First-principles data

TbPdGa (Pnma), interstitial H / DFT (r2SCAN) (remark: 4f moments left out) / single-atom hydrogen binding energy in the host 0.18 eV / excess volume of the cell with one added H atom over the pristine cell 2.5 Å^3 / net cell magnetic moment change ΔM for one added H atom 0.00 μ_B
Mg2ZnTe3 (Cc), interstitial H / r2SCAN+rVV10 / single-atom hydrogen binding energy in the host -1.86 eV / excess volume of the cell with one added H atom over the pristine cell 1.6 Å^3 / net cell magnetic moment change ΔM for one added H atom 1 μ_B
NbNiAs (Pnma), interstitial H / DFT-PBEsol / single-atom hydrogen binding energy in the host -0.59 eV / excess volume of the cell with one added H atom over the pristine cell 2.6 Å^3 / net cell magnetic moment change ΔM for one added H atom 0.00 μ_B
Hf2AuN (P6_3/mmc), interstitial H atom (H_i) / DFT (r2SCAN) / single-atom hydrogen binding energy in the host 0.23 eV / excess volume of the cell with one added H atom over the pristine cell 3.4 Å^3 / net cell magnetic moment change ΔM for one added H atom 0.00 μ_B
FeAl3Si2 (Pbcn), interstitial H / DFT (r2SCAN) / single-atom hydrogen binding energy in the host -0.41 eV / excess volume of the cell with one added H atom over the pristine cell 4.2 Å^3 / net cell magnetic moment change ΔM for one added H atom 0.00 μ_B
HfTaN (P4/nmm), interstitial H atom (H_i) / DFT (r2SCAN) / single-atom hydrogen binding energy in the host 0.07 eV / excess volume of the cell with one added H atom over the pristine cell 1.8 Å^3 / net cell magnetic moment change ΔM for one added H atom 0.00 μ_B
W5Mo (Cmmm), interstitial H atom (H_i) / DFT (r2SCAN) / single-atom hydrogen binding energy in the host -0.77 eV / excess volume of the cell with one added H atom over the pristine cell 2.8 Å^3 / net cell magnetic moment change ΔM for one added H atom 0.00 μ_B
Cu8Zn2Si (C2/m), interstitial H atom (H_i) / DFT (r2SCAN) / single-atom hydrogen binding energy in the host -0.63 eV / excess volume of the cell with one added H atom over the pristine cell 4.1 Å^3 / net cell magnetic moment change ΔM for one added H atom 0.00 μ_B
Pd14AgSb (P4/mmm), interstitial H / DFT (r2SCAN) / single-atom hydrogen binding energy in the host 0.18 eV / excess volume of the cell with one added H atom over the pristine cell 4.0 Å^3 / net cell magnetic moment change ΔM for one added H atom 0.00 μ_B
BaPdSi (P213), interstitial H / DFT (r2SCAN) / single-atom hydrogen binding energy in the host 0.11 eV / excess volume of the cell with one added H atom over the pristine cell 3.1 Å^3 / net cell magnetic moment change ΔM for one added H atom 0.00 μ_B
YHfN2 (R-3m), interstitial H atom (H_i) / DFT (r2SCAN) / single-atom hydrogen binding energy in the host -0.88 eV / excess volume of the cell with one added H atom over the pristine cell 3.5 Å^3 / net cell magnetic moment change ΔM for one added H atom 0.00 μ_B
Ta3Al2C (P4_132), interstitial H atom (H_i) / DFT (r2SCAN) / single-atom hydrogen binding energy in the host -0.61 eV / excess volume of the cell with one added H atom over the pristine cell 2.2 Å^3 / net cell magnetic moment change ΔM for one added H atom 0.00 μ_B
LaMg6Sn2 (P4/mmm), interstitial H atom (H_i) / DFT (r2SCAN) / single-atom hydrogen binding energy in the host 0.00 eV / excess volume of the cell with one added H atom over the pristine cell 2.2 Å^3 / net cell magnetic moment change ΔM for one added H atom 0.00 μ_B
MnCu4Sn (F-43m), interstitial H atom (H_i) / DFT (r2SCAN) / single-atom hydrogen binding energy in the host -0.57 eV / excess volume of the cell with one added H atom over the pristine cell 4.1 Å^3 / net cell magnetic moment change ΔM for one added H atom 0.08 μ_B
ScAu4 (I4/m), interstitial H atom (H_i) / MS2 (remark: in a cell of 10 atoms) / single-atom hydrogen binding energy in the host -0.76 eV / excess volume of the cell with one added H atom over the pristine cell 3.2 Å^3
Pr3Th5As8 (R-3m), interstitial H atom (H_i) / r2SCAN+rVV10 (remark: 4f moments left out) / single-atom hydrogen binding energy in the host -0.22 eV / excess volume of the cell with one added H atom over the pristine cell 1.0 Å^3 / net cell magnetic moment change ΔM for one added H atom 0.00 μ_B
Gd4Te7 (P2), interstitial H / DFT (r2SCAN) / single-atom hydrogen binding energy in the host -0.83 eV / excess volume of the cell with one added H atom over the pristine cell 1.0 Å^3 / net cell magnetic moment change ΔM for one added H atom 0.09 μ_B
Ta3AlC (Cmcm), interstitial H atom (H_i) / DFT (r2SCAN) / single-atom hydrogen binding energy in the host 0.11 eV / excess volume of the cell with one added H atom over the pristine cell 1.6 Å^3 / net cell magnetic moment change ΔM for one added H atom 0.00 μ_B
CaAu3Ga3 (P2_1/m), interstitial H atom (H_i) / DFT (r2SCAN) / single-atom hydrogen binding energy in the host -0.30 eV / excess volume of the cell with one added H atom over the pristine cell 5.9 Å^3 / net cell magnetic moment change ΔM for one added H atom 0.00 μ_B
Nb3Ge2 (P4/mbm), interstitial H atom (H_i) / DFT (r2SCAN) / single-atom hydrogen binding energy in the host 0.10 eV / excess volume of the cell with one added H atom over the pristine cell 1.7 Å^3 / net cell magnetic moment change ΔM for one added H atom 0.00 μ_B
Ho2CoGa8 (P4/mmm), interstitial H / DFT (r2SCAN) (remark: in a cell of 22 atoms) / single-atom hydrogen binding energy in the host -0.62 eV / excess volume of the cell with one added H atom over the pristine cell 4.5 Å^3
Ni2Sn (P6_3/mmc), interstitial H atom (H_i) / DFT (r2SCAN) / single-atom hydrogen binding energy in the host -0.37 eV / excess volume of the cell with one added H atom over the pristine cell 3.9 Å^3 / net cell magnetic moment change ΔM for one added H atom 0.00 μ_B
Hf3Ir (I-42m), interstitial H atom (H_i) / DFT (r2SCAN) / single-atom hydrogen binding energy in the host 0.86 eV / excess volume of the cell with one added H atom over the pristine cell 2.4 Å^3 / net cell magnetic moment change ΔM for one added H atom 0.22 μ_B
LaMg11Hg (C2/m), interstitial H atom (H_i) / DFT (r2SCAN) / single-atom hydrogen binding energy in the host 0.22 eV / excess volume of the cell with one added H atom over the pristine cell 1.2 Å^3 / net cell magnetic moment change ΔM for one added H atom 0.00 μ_B